DFT results

Zr5NiPt2 (P-4m2) by r²SCAN -> E_f -0.6 eV atom⁻¹
InGa3Te2Se2 (Cm), 2D form, 2 layers by HSE06+D3 -> theoretical electronic band gap 1.3 eV